When Ge5C3 (space group P-43m, #215) is calculated with DFT-LDA, the Hill shear modulus is 98.97 GPa, the VRH Young's modulus is 241.1 GPa, the stiffness matrix element C11 is 241.1 GPa, the stiffness matrix element C12 is 93.28 GPa, the stiffness matrix element C44 is 120.3 GPa and the isotropic Poisson ratio (VRH) is 0.218.